Crystal & Case & Theory & Lattice constant a [Å] & Lattice constant c [Å] & Mean distance from the doped site to its 6 nearest neighbours [Å] & Change in volume per atom [%] \\
\hline
geikielite (MgTiO$_{3}$) & Y-for-Ti substitution, 1 in 8 & r2SCAN & 5.119 & 13.90 & 2.223 & 2.751 \\